First-principles data

Task: estimate the r²SCAN + one-dimensional multiphonon theory with HSE06 coupling result for the complex formed by an interstitial hydrogen atom and an oxygen vacancy (H_i–V_O) in m-HfO2 (3-coordinate O site, mean O–Hf bond length 2.08 Å, spin-only moments 1 μB (charge 0) and 0 μB (charge -1), charge -1 in a higher-lying local minimum) (remark: one charge is never the lowest (negative U); one vibration describes it poorly; from an extrapolated curve; other routes probably dominate; such values missed their lab check badly, and real capture can be far faster).
Answer: direct multiphonon capture cross-section at 300 K (electron capture at charge 0) 9.3e-20 cm²

Q: What does DD-r²SCAN + one-dimensional multiphonon theory with HSE06 coupling give for the complex formed by a boron dopant on a gallium site and an arsenic dopant on a nitrogen site (BGa–AsN) in wurtzite GaN (space group P63mc, hexagonal) (overall spin moment 1 μB when the defect charge is +1, 0 μB when it is 0) (remark: from an extrapolated curve; near or past the s-wave limit, so it only shows fast capture; such values missed their lab check badly, and real capture can be far faster)?
A: The direct multiphonon capture cross-section at 300 K (hole capture at charge 0) is 3.3e-14 cm².

Task: estimate the HISS + one-dimensional multiphonon theory with HSE06 coupling result for an interstitial carbon atom (C_i) in monoclinic ZrO2 (net magnetization 0 μB (q = +4), 1 μB (q = +3), metastable geometry for q = +3) (remark: one charge is never the lowest (negative U); the host also self-traps holes; the repulsion is overstated; such values missed their lab check badly, and real capture can be far faster).
Answer: direct multiphonon capture cross-section at 300 K (hole capture at charge +3) 3.2e-24 cm²

Task: estimate the HSE06 + one-dimensional multiphonon theory result for the complex formed by a carbon vacancy and a nitrogen dopant on a carbon site (VC–NC) in 4H-SiC (hk configuration on the C sublattice, M = 0 μB (q = +1) and 1 μB (q = 0), metastable geometry in the +1 charge state) (remark: from an extrapolated curve; other routes probably dominate; such values missed their lab check badly, and real capture can be far faster).
Answer: direct multiphonon capture cross-section at 300 K (electron capture at charge +1) 5.5e-19 cm², direct multiphonon capture cross-section at 150 K (electron capture at charge +1) 4e-19 cm², direct multiphonon capture cross-section at 450 K (electron capture at charge +1) 1.1e-18 cm², direct multiphonon capture coefficient at 300 K (electron capture at charge +1) 1.1e-11 cm³/s and activation energy of the capture cross-section near 300 K (electron capture at charge +1) 0.03 eV

Q: What does HSE06 + one-dimensional multiphonon theory give for the complex formed by an interstitial hydrogen atom and a gallium vacancy (H_i–V_Ga) in zinc-blende GaAs (overall spin moment 2 μB when the defect charge is 0, 1 μB when it is -1) (remark: the spin is unsure; from an extrapolated curve; near or past the s-wave limit, so it only shows fast capture; such values missed their lab check badly, and real capture can be far faster)?
A: The direct multiphonon capture cross-section at 300 K (hole capture at charge -1) is 2.6e-13 cm², the direct multiphonon capture cross-section at 150 K (hole capture at charge -1) is 6.9e-13 cm², the direct multiphonon capture cross-section at 450 K (hole capture at charge -1) is 1.5e-13 cm², the direct multiphonon capture coefficient at 300 K (hole capture at charge -1) is 4e-06 cm³/s and the activation energy of the capture cross-section near 300 K (hole capture at charge -1) is -0.04 eV.

Q: What does r²SCAN + one-dimensional multiphonon theory with HSE06 coupling give for an indium-on-phosphorus antisite (InP) in zinc-blende InP (overall spin moment 3 μB when the defect charge is +1, 2 μB when it is 0) (remark: from an extrapolated curve; other routes probably dominate; depends on where the coupling is taken; such values missed their lab check badly, and real capture can be far faster)?
A: The direct multiphonon capture cross-section at 300 K (electron capture at charge +1) is 2.4e-18 cm².

Task: estimate the r²SCAN + one-dimensional multiphonon theory with HSE06 coupling result for a nitrogen dopant on an oxygen site (NO) in bixbyite In2O3 (overall spin moment 1 μB when the defect charge is 0, 0 μB when it is -1) (remark: the host also self-traps holes; from an extrapolated curve; other routes probably dominate; such values missed their lab check badly, and real capture can be far faster).
Answer: direct multiphonon capture cross-section at 300 K (hole capture at charge -1) 3.9e-15 cm²

Task: estimate the DD-r²SCAN + one-dimensional multiphonon theory with HSE06 coupling result for Al on Ga's site next to Li on Zn's site in InGaZnO4 (space group P2/m) (with its cations ordered, net spin 2 μB at charge +1 and 1 μB at charge 0) (remark: the pair isn't bound at some charges; from an extrapolated curve; other routes probably dominate; such values missed their lab check badly, and real capture can be far faster).
Answer: direct multiphonon capture cross-section at 300 K (electron capture at charge +1) 9.7e-24 cm²